A neutral Rb-on-K antisite in KRb2Au3Sb2 [R-3m] (32-atom cell, from the pure elements) was studied in PBE+D3(BJ) (remark: doubtful: it includes the strain energy of another functional's geometry), where its energy of formation equals -0.2 eV.
Within DFT-PBE, a neutral Al vacancy defect (VAl) (site 1 of 2) in InGa3Al2N6 [Cm, monoclinic] (pure-element reservoirs, 36-atom supercell) is found to have an energy of formation of 9.0 eV.
Zn substituting for Ti in Ti [Fm-3m] (1 in 27) was studied in DFT-PBE, where its substitutional energy equals -0.5 eV.
Within r2SCAN+rVV10, the (110) facet of TiTaSi4 [F222, orthorhombic] (4.1-Å-thick slab) (remark: doubtful: it includes the strain energy of another functional's geometry) is found to have a surface energy σ of 2.5 J/m².